DFT results

According to DFT-HSE06, the complex formed by Si on the Al site and a N vacancy (Si_Al–V_N) in wurtzite AlN (P6_3mc) (charge -3, spin 1/2, about Cs symmetry, nucleus: Al with 4 N at 1.83 to 2.03 Å, 2.77 Å from the atom with the most spin) (remark: the isotropic part lacks core polarization) has an isotropic ²⁷Al HFCC of -5.60 MHz and an axial part b of the aluminum-27 hyperfine interaction (A∥ = A_iso + 2b) of 0.17 MHz.

According to DFT-HSE06, a vacancy of Al next to interstitial H in θ-Al2O3 (C2/m) (charge +1, spin 3/2, on the Al site with 4 O at a mean 1.77 Å, about Cs symmetry, nucleus: Al with 4 O at 1.75 to 1.80 Å, 3.38 Å from the atom with the most spin, mean of 2 alike) (remark: the isotropic part lacks core polarization) has an isotropic ²⁷Al HFCC of -4.83 MHz and an axial part b of the aluminum-27 hyperfine interaction (A∥ = A_iso + 2b) of 0.27 MHz.